Calculated properties

Q: What does PBE give for PbCdSTe (space group P4/mmm)?
A: The cell volume per atom is 29 Å3/atom.

Q: What does PBEsol give for VNbO4 (space group Cmmm) (+3% biaxial strain in the (010) plane, other dimensions held)?
A: The density of electronic states g(E) within roughly 0.2 eV on either side of the Fermi level is 0.602 states/eV per atom, the spin polarization near the Fermi level is 86.63 %, the maximum atom-resolved spin moment is 1.320 Bohr magnetons, the E_strain is 33.35 meV per atom and the half-trace of the in-plane stress tensor (compression negative) is 15.60 GPa.